DFT results

Co4TeO8 in P-1 by r2SCAN+U shifted to the HSE06 gap → RI at 589 nm (18° from the c axis) 2.03, refractive index at 589 nm for light polarized at 58° to b 2.39, real part of the refractive index at 589 nm with the electric field 30° off the a axis 2.59
C5H11NO in P21/c by r2SCAN+rVV10 shifted to the HSE06 gap → refractive index n for 589 nm light polarised nearly normal to the b–c plane 1.53, refractive index n along [010] at λ = 589 nm 1.55, RI at 589 nm (6° from the c axis) 1.63
Li₅Co₂MnO₈ in P1, #1 by r2SCAN+U shifted to the HSE06 gap → refractive index at 589 nm for light polarized at 31° to b 2.28, real part of the refractive index at 589 nm with the electric field 45° off the a axis 2.57, RI at 589 nm (43° from the c axis) 2.60
NaMo₂O₂(PO₄)(P₂O₇) in P1̄, #2 by r2SCAN+U shifted to the HSE06 gap → real part of the refractive index at 589 nm with the electric field 15° off the a axis 1.79, RI at 589 nm (32° from the c axis) 1.82, refractive index at 589 nm for light polarized at 40° to b 1.92
Tl₂ThTe₃ in C2/m, #12 by r2SCAN+rVV10 shifted to the HSE06 gap → refractive index approximately perpendicular to (001) at a wavelength of 589 nm 3.58, refractive index n along [010] at λ = 589 nm 3.60, real part of the refractive index at 589 nm with the electric field 3° off the a axis 3.69
RbTiF₄ in Cmcm, #63 by r2SCAN+U shifted to the HSE06 gap → n (E ∥ a, λ = 589 nm) 1.46, refractive index n along [010] at λ = 589 nm 1.50, refractive index n in the crystallographic c direction at λ = 589 nm 1.46
CaZnTeO₅ in C2/c, #15 by r2SCAN shifted to the HSE06 gap → RI at 589 nm (9° from the c axis) 1.85, refractive index n for 589 nm light polarised nearly normal to the b–c plane 1.89, refractive index n along [010] at λ = 589 nm 1.89
SrTeS₂ in C2/c, #15 by r2SCAN+rVV10 shifted to the HSE06 gap → RI at 589 nm (9° from the c axis) 2.16, refractive index n along [010] at λ = 589 nm 3.36, refractive index n for 589 nm light polarised nearly normal to the b–c plane 3.26
LaCuMgFeO₆ in Pc, #7 by r2SCAN+U shifted to the HSE06 gap → index of refraction at 589 nm for light polarized perpendicular to the ab-plane 2.50, refractive index n along [010] at λ = 589 nm 3.87, n (E ∥ a, λ = 589 nm) 3.75
CsKSiOSe2 in P-1 by r2SCAN+rVV10 shifted to the HSE06 gap → real part of the refractive index at 589 nm with the electric field 41° off the a axis 1.84, RI at 589 nm (47° from the c axis) 1.89, refractive index at 589 nm for light polarized at 42° to b 2.09
CsTlSc₂S₄ in P6̄m2, #187 by r2SCAN shifted to the HSE06 gap → real part of the refractive index at 589 nm with the electric field perpendicular to c 2.68, refractive index n in the crystallographic c direction at λ = 589 nm 2.69
KFeAlH6 in P312 by r2SCAN shifted to the HSE06 gap → real part of the refractive index at 589 nm with the electric field perpendicular to c 1.95, refractive index n in the crystallographic c direction at λ = 589 nm 1.78
C₁₂H₁₃ClN₂O₄ in P2₁, #4 by r2SCAN+rVV10 shifted to the HSE06 gap → real part of the refractive index at 589 nm with the electric field 39° off the a axis 1.60, refractive index n along [010] at λ = 589 nm 1.81, RI at 589 nm (45° from the c axis) 2.01
K₄Fe₄(PO₄)₅ in Cc, #9 by r2SCAN+U shifted to the HSE06 gap → real part of the refractive index at 589 nm with the electric field 12° off the a axis 1.75, refractive index n along [010] at λ = 589 nm 1.77, RI at 589 nm (12° from the c axis) 1.81
ordered VI₀.₅Cl₂.₅ in P1, #1 by r2SCAN+U+rVV10 shifted to the HSE06 gap → refractive index at 589 nm for light polarized at 28° to b 2.01, RI at 589 nm (50° from the c axis) 2.13, real part of the refractive index at 589 nm with the electric field 42° off the a axis 2.36
LiHfON in P4/mmm by r2SCAN shifted to the HSE06 gap → real part of the refractive index at 589 nm with the electric field perpendicular to c 2.17, refractive index n in the crystallographic c direction at λ = 589 nm 2.32
Ba₂Ge₅N₈ in Pmn2₁, #31 by r2SCAN shifted to the HSE06 gap → n (E ∥ a, λ = 589 nm) 2.23, refractive index n along [010] at λ = 589 nm 2.28, refractive index n in the crystallographic c direction at λ = 589 nm 2.24
C₁₃H₁₀F₃NO₂ in P1̄, #2 by r2SCAN+rVV10 shifted to the HSE06 gap → real part of the refractive index at 589 nm with the electric field 44° off the a axis 1.55, refractive index at 589 nm for light polarized at 50° to b 1.87, refractive index at 589 nm for light polarized at 44° to b 2.97
GdTiSbO₆ in P312, #149 by r2SCAN shifted to the HSE06 gap → real part of the refractive index at 589 nm with the electric field perpendicular to c 2.09, refractive index n in the crystallographic c direction at λ = 589 nm 2.00
KNbBr6 in C2/c by r2SCAN+rVV10 shifted to the HSE06 gap → RI at 589 nm (13° from the c axis) 2.52, refractive index n along [010] at λ = 589 nm 2.57, real part of the refractive index at 589 nm with the electric field 17° off the a axis 2.74
BaMg₂CrH₈ in P3̄m1, #164 by r2SCAN shifted to the HSE06 gap → real part of the refractive index at 589 nm with the electric field perpendicular to c 0.96, refractive index n in the crystallographic c direction at λ = 589 nm 2.15
Ba₃Nb₂S₉ in P2₁/c, #14 by r2SCAN+rVV10 shifted to the HSE06 gap → real part of the refractive index at 589 nm with the electric field 33° off the a axis 2.91, refractive index n along [010] at λ = 589 nm 3.00, RI at 589 nm (40° from the c axis) 3.14
RbIn₂Sn₂Cl₇ in Imm2, #44 by r2SCAN+rVV10 shifted to the HSE06 gap → n (E ∥ a, λ = 589 nm) 2.44, refractive index n along [010] at λ = 589 nm 2.38, refractive index n in the crystallographic c direction at λ = 589 nm 2.40
TlAlOS in Pca21 by r2SCAN+rVV10 shifted to the HSE06 gap → n (E ∥ a, λ = 589 nm) 2.68, refractive index n along [010] at λ = 589 nm 2.64, refractive index n in the crystallographic c direction at λ = 589 nm 2.78